Computed values

Task: estimate the WC result for tetragonal Cs$_2$Cd$_2$I$_5$Br (#139) (remark: doubtful: it includes the strain energy of another functional's geometry).
Answer: ΔH$_{mix}$ relative to CsCdBr$_3$ (Pm$\bar{3}$m) and CsCdI$_3$ (Pm$\bar{3}$m) 4.993 meV atom⁻¹